DFT results

Within PBEsol+D3(BJ), CdIn4MgO8 (space group F-43m, no. 216) is found to have an energy of mixing from CdIn2O4 and MgIn2O4 in the Fd-3m structure of 9.454 meV/atom.